First-principles data

- BaSrAl4Se4Te4 (C222): PET-MAD-S 1.6 (machine-learned potential) formation energy per atom -1.27 eV atom⁻¹